Q: What does PBEsol on rescaled r²SCAN geometries give for a free-standing 0.71 nm thick (111) film of scandium trialuminide (Al3Sc) in Pm-3m (3 atomic layers, with 3.5 Cl atoms/nm² adsorbed in an ordered layer on the top face, 300 K, current along [10-1]) (remark: not checked against measurements; for the clean film: very sensitive to the Fermi level)?
A: The G_bal/G_bal,clean along the same crystal direction is 1.05.